DFT results

hexagonal scandium tantalum boride (ScTaB4) (P6/mmm), constrained to the ScVB4 lattice by rev-vdW-DF2 -> density of states N(E) averaged over approximately EF ± 0.2 eV 0.142 states/eV per atom
monoclinic Ta-V-W compound TaVW2 (P2/m), constrained to the TaNbW2 lattice by r2SCAN meta-GGA -> density of states N(E) averaged over approximately EF ± 0.2 eV 0.987 states/eV per atom, average vF 4.177 10⁵ m/s, direction-averaged Drude plasma frequency 6.560 eV, (ρλ)_avg over directions 6.773 10⁻¹⁶ Ω m²
TiNb2Ga (P42/mmc), on the lattice of TiNb2Sn by optB88-vdW -> density of states N(E) averaged over approximately EF ± 0.2 eV 1.517 states/eV per atom
CSi7 (Cm) by r2SCAN meta-GGA -> density of states N(E) averaged over approximately EF ± 0.2 eV 0.031 states/eV per atom
cubic Sc-Ni-Ag compound Sc2NiAg (Fm-3m) by PBEsol+SOC -> density of states N(E) averaged over approximately EF ± 0.2 eV 0.777 states/eV per atom
Pb2GeSi2 (R-3m) by r2SCAN meta-GGA -> density of states N(E) averaged over approximately EF ± 0.2 eV 0.281 states/eV per atom
trigonal TaPtS3Se (P3m1) by r²SCAN+SOC -> density of states N(E) averaged over approximately EF ± 0.2 eV 0.342 states/eV per atom
rhombohedral Sr-Rh-Zn compound Sr2RhZn (R3m) by HSE06 hybrid DFT -> density of states N(E) averaged over approximately EF ± 0.2 eV 0.623 states/eV per atom
La2Rh4CuNiB2 (I4/mmm) by rev-vdW-DF2 -> density of states N(E) averaged over approximately EF ± 0.2 eV 0.486 states/eV per atom
hexagonal molybdenum monoarsenide (P-6m2), -3% axial strain along [0001] at fixed cross-section by optB86b-vdW -> density of states N(E) averaged over approximately EF ± 0.2 eV 0.485 states/eV per atom, average vF 5.146 10⁵ m/s, direction-averaged Drude plasma frequency 4.928 eV, Drude plasma frequency for light polarized in the basal plane 4.716 eV, c-axis Drude plasma frequency 5.327 eV, (ρλ)_avg over directions 12.03 10⁻¹⁶ Ω m²
CdI2-type titanium(IV) telluride, constrained to the TaTe2 lattice by rVV10 -> density of states N(E) averaged over approximately EF ± 0.2 eV 0.517 states/eV per atom, average vF 3.954 10⁵ m/s
PdPtBr6 (R-3), on the lattice of NiPtBr6 by r2SCAN meta-GGA (remark: doubtful: a missing or small moment may come from starting with too little spin, or none) -> density of states N(E) averaged over approximately EF ± 0.2 eV 0.764 states/eV per atom